1. BaNi₁₀P₆ (space group Cmce, orthorhombic): Meep, on r²SCAN wire grid polarizer contrast ratio at 365 nm 20.0 dB, wire-grid polarizer transmittance at 365 nm 65 %
2. BaCoO₂ (space group P3₁21, trigonal), gap: own, wavelength: 365, period: 100, width: 30, height: 150: Meep, on r²SCAN wire grid polarizer contrast ratio at 365 nm 9.1 dB, wire-grid polarizer transmittance at 365 nm 75 %
3. La₃Cu₂In₃ (space group Cmcm, orthorhombic): Meep, on r²SCAN wire grid polarizer contrast ratio at 365 nm 22.5 dB, wire-grid polarizer transmittance at 365 nm 65 %
4. Hf₆Sn₂As (space group P6̄2m, hexagonal): Meep, on r²SCAN wire grid polarizer contrast ratio at 365 nm 28.3 dB, wire-grid polarizer transmittance at 365 nm 65 %
5. GaCrTeO6 (space group P42nm): Meep, on r²SCAN with the gap of HSE06 wire grid polarizer contrast ratio at 365 nm 0.0 dB, wire-grid polarizer transmittance at 365 nm 96 %
6. In (indium metal) (space group I4/mmm, tetragonal), gap: HSE06, wavelength: 365, period: 100, width: 30, height: 150: Meep, on PBEsol wire grid polarizer contrast ratio at 365 nm 25.7 dB, wire-grid polarizer transmittance at 365 nm 87 %
7. Ti₅NbMn₄ (space group P4/mmm, tetragonal): Meep, on r²SCAN wire grid polarizer contrast ratio at 365 nm 41.5 dB, wire-grid polarizer transmittance at 365 nm 63 %
8. Ba5V5O14 (space group P-3m1), gap: own, wavelength: 365, period: 100, width: 30, height: 150: Meep, on r²SCAN with the gap of VASP's r²SCAN wire grid polarizer contrast ratio at 365 nm 1.3 dB, wire-grid polarizer transmittance at 365 nm 92 %
9. Nd6TbSe8 (space group Fm-3m): Meep, on r²SCAN wire grid polarizer contrast ratio at 365 nm 7.9 dB, wire-grid polarizer transmittance at 365 nm 80 %
10. LaAuSb₂ (space group P4/nmm, tetragonal): Meep, on r²SCAN wire grid polarizer contrast ratio at 365 nm 28.0 dB, wire-grid polarizer transmittance at 365 nm 66 %
11. Ni₂B (dinickel boride) (space group Pnma, orthorhombic): Meep, on r²SCAN wire grid polarizer contrast ratio at 365 nm 28.5 dB, wire-grid polarizer transmittance at 365 nm 66 %
12. Ho₂Ni₅B₄ (space group C2/m, monoclinic): Meep, on r²SCAN wire grid polarizer contrast ratio at 365 nm 24.8 dB, wire-grid polarizer transmittance at 365 nm 65 %
13. KTi4Se8 (space group R-3m): Meep, on r²SCAN+rVV10 wire grid polarizer contrast ratio at 365 nm 13.0 dB, wire-grid polarizer transmittance at 365 nm 76 %
14. ScCoGe (space group Pnma, orthorhombic): Meep, on r²SCAN wire grid polarizer contrast ratio at 365 nm 27.6 dB, wire-grid polarizer transmittance at 365 nm 65 %
15. Sc₂Zr₃C₄ (space group C2/m, monoclinic): Meep, on r²SCAN wire grid polarizer contrast ratio at 365 nm 21.9 dB, wire-grid polarizer transmittance at 365 nm 67 %
16. GdPd₂Si (space group Pnma, orthorhombic): Meep, on r²SCAN wire grid polarizer contrast ratio at 365 nm 25.1 dB, wire-grid polarizer transmittance at 365 nm 65 %